{"compound": "AgCuF3", "space_group": "C2/c", "method": "r2SCAN+U", "V_zz at the Ag nucleus [×10²¹ V/m²]": -3.72, "Ag quadrupolar asymmetry parameter η_Q": 0.67, "V_zz at the Cu nucleus [×10²¹ V/m²]": -22.3, "Cu quadrupolar asymmetry parameter η_Q": 0.58, "magnitude of the Cu quadrupole coupling constant [MHz]": 119, "highest NQR transition frequency for Cu [MHz]": 62.5}
{"compound": "Al2Mn", "space_group": "Cmcm", "method": "r2SCAN", "V_zz at the Mn nucleus [×10²¹ V/m²]": -3.32, "Mn quadrupolar asymmetry parameter η_Q": 0.35, "magnitude of the Mn quadrupole coupling constant [MHz]": 26.5, "highest NQR transition frequency for Mn [MHz]": 7.77}
{"compound": "K2O5PuRb", "space_group": "Immm", "method": "r2SCAN+U", "V_zz at the Rb nucleus [×10²¹ V/m²]": 8.09, "Rb quadrupolar asymmetry parameter η_Q": 0.20, "magnitude of the Rb quadrupole coupling constant [MHz]": 26.1, "highest NQR transition frequency for Rb [MHz]": 13.1, "V_zz at the K nucleus [×10²¹ V/m²]": -2.63, "K quadrupolar asymmetry parameter η_Q": 0.29}
{"compound": "RbAgZrCl6", "space_group": "P-31c", "method": "r2SCAN+rVV10", "V_zz at the Rb nucleus [×10²¹ V/m²]": -0.73, "Rb quadrupolar asymmetry parameter η_Q": 0.00, "magnitude of the Rb quadrupole coupling constant [MHz]": 2.36, "highest NQR transition frequency for Rb [MHz]": 1.18, "V_zz at the Ag nucleus [×10²¹ V/m²]": 1.29, "Ag quadrupolar asymmetry parameter η_Q": 0.00}
{"compound": "C3CoN3Ra3", "space_group": "P63/m", "method": "r2SCAN", "V_zz at the C nucleus [×10²¹ V/m²]": -5.43, "C quadrupolar asymmetry parameter η_Q": 0.19, "V_zz at the N nucleus [×10²¹ V/m²]": -3.44, "N quadrupolar asymmetry parameter η_Q": 0.98, "magnitude of the N quadrupole coupling constant [MHz]": 1.70, "highest NQR transition frequency for N [MHz]": 1.69}
{"compound": "Sc3Ir2Ag", "space_group": "P4/mmm", "method": "r2SCAN", "V_zz at the Ag nucleus [×10²¹ V/m²]": 2.59, "Ag quadrupolar asymmetry parameter η_Q": 0.00}
{"compound": "PRuS", "space_group": "P21/c", "method": "r2SCAN", "V_zz at the S nucleus [×10²¹ V/m²]": -6.27, "S quadrupolar asymmetry parameter η_Q": 0.54, "magnitude of the S quadrupole coupling constant [MHz]": 10.5, "highest NQR transition frequency for S [MHz]": 5.51}
{"compound": "MgSnN2", "space_group": "Pna21", "method": "r2SCAN", "V_zz at the Mg nucleus [×10²¹ V/m²]": -0.37, "Mg quadrupolar asymmetry parameter η_Q": 0.69, "magnitude of the Mg quadrupole coupling constant [MHz]": 1.77, "highest NQR transition frequency for Mg [MHz]": 0.492, "V_zz at the Sn nucleus [×10²¹ V/m²]": -1.91, "Sn quadrupolar asymmetry parameter η_Q": 0.79}
{"compound": "Pu7GeBr12", "space_group": "R-3", "method": "r2SCAN+U", "V_zz at the Ge nucleus [×10²¹ V/m²]": 0.76, "Ge quadrupolar asymmetry parameter η_Q": 0.00, "magnitude of the Ge quadrupole coupling constant [MHz]": 3.61, "highest NQR transition frequency for Ge [MHz]": 0.602}
{"compound": "Al8Mn4Yb", "space_group": "I4/mmm", "method": "r2SCAN", "V_zz at the Mn nucleus [×10²¹ V/m²]": -3.52, "Mn quadrupolar asymmetry parameter η_Q": 0.43, "magnitude of the Mn quadrupole coupling constant [MHz]": 28.1, "highest NQR transition frequency for Mn [MHz]": 8.16}
{"compound": "Mg4RhPt3", "space_group": "P4/mmm", "method": "r2SCAN", "V_zz at the Rh nucleus [×10²¹ V/m²]": 1.57, "Rh quadrupolar asymmetry parameter η_Q": 0.00}
{"compound": "Ag2O7Se2", "space_group": "C2/m", "method": "r2SCAN", "V_zz at the Ag nucleus [×10²¹ V/m²]": -3.08, "Ag quadrupolar asymmetry parameter η_Q": 0.87, "V_zz at the Se nucleus [×10²¹ V/m²]": 16.8, "Se quadrupolar asymmetry parameter η_Q": 0.02}
{"compound": "InMoO4", "space_group": "P21/c", "method": "r2SCAN+U", "V_zz at the In nucleus [×10²¹ V/m²]": 6.62, "In quadrupolar asymmetry parameter η_Q": 0.72, "magnitude of the In quadrupole coupling constant [MHz]": 124, "highest NQR transition frequency for In [MHz]": 19.7, "V_zz at the Mo nucleus [×10²¹ V/m²]": 3.80, "Mo quadrupolar asymmetry parameter η_Q": 0.22}
{"compound": "LuCoO3 perovskite", "space_group": "Pnma", "method": "r2SCAN+U", "V_zz at the Lu nucleus [×10²¹ V/m²]": -16.6, "Lu quadrupolar asymmetry parameter η_Q": 0.28, "magnitude of the Lu quadrupole coupling constant [MHz]": 1397, "highest NQR transition frequency for Lu [MHz]": 297, "V_zz at the Co nucleus [×10²¹ V/m²]": 1.67, "Co quadrupolar asymmetry parameter η_Q": 0.98}
{"compound": "Co2RhGa3", "space_group": "P4/mmm", "method": "r2SCAN", "V_zz at the Co nucleus [×10²¹ V/m²]": -2.08, "Co quadrupolar asymmetry parameter η_Q": 0.00, "magnitude of the Co quadrupole coupling constant [MHz]": 21.1, "highest NQR transition frequency for Co [MHz]": 4.52, "V_zz at the Rh nucleus [×10²¹ V/m²]": 1.72, "Rh quadrupolar asymmetry parameter η_Q": 0.00}
{"compound": "As2CrLa2O2Pd", "space_group": "P-4m2", "method": "r2SCAN", "V_zz at the La nucleus [×10²¹ V/m²]": 6.75, "La quadrupolar asymmetry parameter η_Q": 0.26, "magnitude of the La quadrupole coupling constant [MHz]": 33.6, "highest NQR transition frequency for La [MHz]": 7.16, "V_zz at the Cr nucleus [×10²¹ V/m²]": 0.53, "Cr quadrupolar asymmetry parameter η_Q": 0.00}